First-principles data

With r²SCAN+rVV10, we obtain for Al3ReTh2(11-20) surface [P63/mmc, hexagonal] a workfunction of 3.6 eV. Calculations on PtNb2Te6(20-1) surface [C2/m, monoclinic] with r²SCAN+rVV10 yield a workfunction of 4.8 eV. Calculations on AuZrGe2(111) surface [P4/mmm, tetragonal] with r²SCAN+rVV10 yield a workfunction of 4.3 eV. With r²SCAN+rVV10, we obtain for the (101) surface of MgNiIr [Imma] a workfunction of 3.4 eV. Calculations on Ni2Si3(20-25) surface [P63/mmc, hexagonal] (no spin) with r2SCAN yield a workfunction of 4.6 eV. With r2SCAN, we obtain for CdAg2Pm(331) surface [Fm-3m, cubic] a workfunction of 3.6 eV. Calculations on Ga2Au3Cs(011) surface [Pnma, orthorhombic] with r2SCAN yield a workfunction of 3.0 eV. With r2SCAN, we obtain for Cu3Zr4(105) surface [I4/mmm, tetragonal] a workfunction of 4.0 eV. Calculations on HgNaGe(10-2) surface [P21/c, monoclinic] with LDA yield a workfunction of 3.3 eV. With r2SCAN, we obtain for SnGaO2(01-15) surface [R-3m, rhombohedral] a workfunction of 4.2 eV. Calculations on the (21-30) surface of NiAs-type PtSn [P63/mmc] with r2SCAN yield a workfunction of 4.6 eV. Calculations on Th5AsSe4(105) surface [Immm, orthorhombic] with PBEsol yield a workfunction of 2.7 eV. With PBEsol, we obtain for Hg2Mg(101) surface [I4/mmm, tetragonal] a workfunction of 4.3 eV. With r2SCAN, we obtain for Sn2Zr(111) surface [Fddd, orthorhombic] a workfunction of 4.2 eV. With LDA, we obtain for InTi2N MAX phase(10-10) surface a workfunction of 4.1 eV. With r2SCAN, we obtain for Al3IrZr2(02-21) surface [R-3m, rhombohedral] a workfunction of 4.0 eV. With r2SCAN, we obtain for Ru3LuB2(11-20) surface [P6/mmm, hexagonal] a workfunction of 4.0 eV. Calculations on Nb3Ho2Si4(011) surface [Pnma, orthorhombic] with r2SCAN yield a workfunction of 3.7 eV. With r²SCAN+rVV10, we obtain for Au2CuBa3(201) surface [Pnma, orthorhombic] a workfunction of 2.8 eV. Calculations on FeMn3S6(11-20) surface [R-3, rhombohedral] with r²SCAN+rVV10 yield a workfunction of 5.8 eV. Calculations on AlCrCo2(110) surface [Fm-3m, cubic] with r2SCAN yield a workfunction of 4.7 eV. With r2SCAN, we obtain for the (110) surface of Th2Ni5B4 [C2/m] (no spin) a workfunction of 3.5 eV. With r2SCAN, we obtain for GaNb5Sb2(111) surface [I4/mcm, tetragonal] a workfunction of 4.1 eV. Calculations on Nb5Si3(102) surface [I4/mcm, tetragonal] with PBEsol yield a workfunction of 4.2 eV.